DFT results

MoTa₂S₈ in Cmmm, #65 by DFT (PBE) => electronic density of states near the Fermi level (within about 0.4 eV) 0.532 states/eV per atom
ordered Ta₀.₅Nb₀.₅Si₂ in P2, #3 by DFT (PBEsol) => electronic density of states near the Fermi level (within about 0.4 eV) 0.306 states/eV per atom
Ge₄S₆TeSe in Pm, #6 by r2SCAN+rVV10 => electronic density of states near the Fermi level (within about 0.4 eV) 0.175 states/eV per atom
Zn₁₇Gd₂ in R3̄m, #166 by DFT (PBE) => electronic density of states near the Fermi level (within about 0.4 eV) 0.422 states/eV per atom, near-E_F spin polarization -38.34 %, largest on-site spin moment 6.804 μB
SnSi₁₁ in C222, #21, P = 12 GPa by SCAN => electronic density of states near the Fermi level (within about 0.4 eV) 0.327 states/eV per atom
Pt₃Ru₃La₂B₄ in P6/mmm, #191, biaxial ε_∥ = -3%, (101̄0) plane by optB88-vdW => electronic density of states near the Fermi level (within about 0.4 eV) 0.413 states/eV per atom
WMo2N3 in C2/m, +3.6% shear strain between [100] and [010] by DFT (LDA) => electronic density of states near the Fermi level (within about 0.4 eV) 0.469 states/eV per atom
AlTi₂N₃ in C2/m, #12 by PW91 => electronic density of states near the Fermi level (within about 0.4 eV) 0.276 states/eV per atom